DFT results

## cubic ScHfAl₄ (F-43m, #216), neutral Sc antisite on the Al site (Sc_Al), 48-atom cell
DFT-r2SCAN results
density of states within about 0.4 eV of the Fermi level: 0.432 states/eV per atom

## Hf4W2Al5Sn (P2/m), far pair
optB88-vdW results
density of states within about 0.4 eV of the Fermi level: 0.630 states/eV per atom

## CaNi4Sn2 (I4/mcm)
TASK results
density of states within about 0.4 eV of the Fermi level: 0.585 states/eV per atom

## MAX-phase V₂GaC, Ga-site Mn (Mn_Ga), 1 in 8
DFT-PBEsol results
density of states within about 0.4 eV of the Fermi level: 0.567 states/eV per atom
spin polarisation near the Fermi level: -1.54 %
net spin moment of the cell: 2.096 μB
largest spin moment on one atom: 2.827 μB

## rhombohedral Pt₂CuZn (R-3m, #166)
WC results
density of states within about 0.4 eV of the Fermi level: 0.470 states/eV per atom

## Hf8CN4 (R-3m)
DFT-r2SCAN results
density of states within about 0.4 eV of the Fermi level: 0.419 states/eV per atom

## La3Ru (Pnma), Co substituting for Ru, 1 in 8
DFT-r2SCAN results
density of states within about 0.4 eV of the Fermi level: 1.058 states/eV per atom

## hexagonal CoPtNi₆ (P-6m2, #187)
DFT-r2SCAN results
density of states within about 0.4 eV of the Fermi level: 1.296 states/eV per atom
spin polarisation near the Fermi level: -75.97 %
largest spin moment on one atom: 2.096 μB